monoclinic Au2 Ba2 Zn1 (C2/m, #12), +1.6% biaxial strain in the (001) plane, other dimensions held
functional: r2SCAN
remark: doubtful
strain energy per atom: 3.688 meV atom⁻¹

orthorhombic Co1 Ge1 Hf1 (Pnma, #62), +2.4% biaxial strain in the (001) plane
functional: PBEsol
strain energy per atom: 13.07 meV atom⁻¹
average of the two in-plane principal stresses (tension taken as positive): 5.711 GPa

hexagonal B1 F15 O3 Te3 (P6$_3$/m, #176), +1.5% biaxial strain in the (0001) plane
functional: r²SCAN+D3(BJ)
strain energy per atom: 0.836 meV atom⁻¹
average of the two in-plane principal stresses (tension taken as positive): 0.590 GPa

cubic H6 Pd1 Rb2 (Fm$\bar{3}$m, #225), +0.5% biaxial strain in the (001) plane
functional: PBEsol
strain energy per atom: 0.066 meV atom⁻¹
average of the two in-plane principal stresses (tension taken as positive): 0.131 GPa

monoclinic Al5 Ni2 Ru3 (P2/m, #10), +0.75% biaxial strain in the (001) plane
functional: MACE-MPA-0 (machine-learned potential)
strain energy per atom: 1.506 meV atom⁻¹
average of the two in-plane principal stresses (tension taken as positive): 2.439 GPa

NbAs (I41md), +1.5% shear strain between [100] and [001]
functional: HSE06
strain energy per atom: 0.834 meV atom⁻¹
shear stress: 1.192 GPa

rhombohedral Ba1 Ge7 P12 (R$\bar{3}$, #148), +2% biaxial strain in the (0001) plane
functional: MACE-MPA-0 (machine-learned potential)
strain energy per atom: 5.383 meV atom⁻¹
average of the two in-plane principal stresses (tension taken as positive): 1.874 GPa

RbLiGeF6 (P312), +3% biaxial strain in the (11-20) plane
functional: PBEsol+D3
strain energy per atom: 3.825 meV atom⁻¹
average of the two in-plane principal stresses (tension taken as positive): 1.358 GPa

orthorhombic Al5 Ir6 Li1 (Cmmm, #65), +1.5% uniaxial strain along [001]
functional: r2SCAN
remark: doubtful
strain energy per atom: 2.990 meV atom⁻¹

brookite TiO2 (Pbca), +0.75% biaxial strain in the (001) plane
functional: Buckingham (force field)
strain energy per atom: 1.060 meV atom⁻¹
average of the two in-plane principal stresses (tension taken as positive): 2.141 GPa

orthorhombic As1 Ga1 In4 Sb4 (Imm2, #44), -0.8% biaxial strain in the (001) plane
functional: r2SCAN
remark: doubtful
strain energy per atom: 0.951 meV atom⁻¹

rhombohedral Al1 In1 Sb2 (R3m, #160), +2% biaxial strain in the (0001) plane
functional: PET-OMAD-S (machine-learned potential)
strain energy per atom: 8.113 meV atom⁻¹
average of the two in-plane principal stresses (tension taken as positive): 1.918 GPa